DFT results

Crystal & System & Functional & Remark & Stable charge state across the 4H-SiC band gap [e] \\
\hline
B on the Si site of a Si dangling bond with back bonds to two C and one N, near the interface of nitrided SiO$_2$ on (11$\bar{2}$0) 4H-SiC & 0.7 Å into the 4H-SiC from interface 2 & TASK & one site in one model; shallow levels aren't counted & 0.00 \\